LAK on r2SCAN geometries predicts that an O atom (bonded to 2 In, 1 Ga and 1 Zn; 3.06 Å from the defect) at an O vacancy holding one H (charge +1; as H on metal; the missing O was bonded to 3 In; nearest metals In at 2.2 Å, In at 2.2 Å, In at 3.0 Å, Zn at 3.2 Å and In at 3.7 Å) in reduced-density amorphous InGaZnO$_{4}$ (ρ = 4.75 g cm⁻³) (remark: such values missed their lab check; a learned potential made the glass) has a nuclear quadrupole coupling constant C_Q of ¹⁷O of -2.96 MHz.